## ordered In0.8Al0.2P in Cm, no. 8, -1.5% uniaxial deformation along [010]
PBEsol+D3(BJ) results
effective mass of electrons: 0.09 m0

## LaBiSc2O6 in P-3m1
r²SCAN results
effective mass of electrons: 0.53 m0

## B3PAs2 in Imm2, no. 44
WC results
remark: doubtful
effective mass of electrons: 0.30 m0

## Si2O3H2 in R-3, no. 148, +2.4% uniaxial deformation along [0001]
rev-vdW-DF2 results
effective mass of electrons: 1.48 m0

## ordered WS0.25Se1.5Te0.25 in Cm, no. 8, (100) biaxial strain, ε_∥ = -2.25%, ε_⊥ = 0
optB88-vdW results
remark: doubtful
effective mass of electrons: 0.45 m0

## HfSn2S3Se3, sheet
PBE results
effective mass of electrons: 0.35 m0

## rock-salt CaSe in Fm-3m, no. 225
PBEsol results
effective mass of electrons: 0.37 m0

## ordered PbS0.25Se0.75 in Pmm2, no. 25
GLLB-SC results
remark: doubtful
effective mass of electrons: 0.18 m0

## MnKNaF4 in I4mm, no. 107
PBEsol+U results
effective mass of electrons: 0.55 m0

## Sn2OF2 in C2/m, no. 12, -2.25% uniaxial deformation along [001]
rev-vdW-DF2 results
effective mass of electrons: 0.94 m0

## TaPb2ScO6 in Pmm2, no. 25, +2% uniaxial deformation along [001]
PBE results
effective mass of electrons: 0.35 m0

## ordered GeSe0.5Te0.5, sheet, in-plane ε_xx = ε_yy = +6%
GLLB-SC results
effective mass of electrons: 0.31 m0

## MoCrO6, sheet
LDA results
effective mass of electrons: 0.88 m0

## Al3PAs2 in Imm2, no. 44
LDA results
remark: doubtful
effective mass of electrons: 0.31 m0

## GaTe, sheet, +6% uniaxial strain in its plane, at right angles to a shortest lattice vector
r²SCAN results
effective mass of electrons: 0.27 m0

## AlGa2Sb3 in P3m1, no. 156
PBEsol results
remark: doubtful: the gap is so narrow that the bands may be inverted
effective mass of electrons: 0.02 m0

## ZnCdW2O8 in P2
r²SCAN results
effective mass of electrons: 1.96 m0

## Ag4FCl3 in P4/mmm, no. 123
PBE+D3(BJ) results
effective mass of electrons: 0.29 m0

## ScBi2AlO6 in R3, +3% biaxial strain in the (0001) plane, other dimensions held
PBE results
effective mass of electrons: 0.52 m0

## ordered Mg0.375Zn0.25Cd0.375S in Pm, no. 6
PBEsol results
effective mass of electrons: 0.18 m0

## LiHNb2O6 in R3, no. 146, pressurized to 6 GPa
TPSS results
remark: doubtful
effective mass of electrons: 1.47 m0

## ordered SrHf0.5Ti0.5O3 in P4/mmm, no. 123, +3% uniaxial deformation along [100]
PBE results
effective mass of electrons: 0.63 m0

## ordered CaZr0.5Ti0.5O3 in P4/mmm, no. 123
PBEsol results
remark: doubtful
effective mass of electrons: 0.65 m0

## La4N2S3 in Pnnm, no. 58
PW91 results
effective mass of electrons: 0.95 m0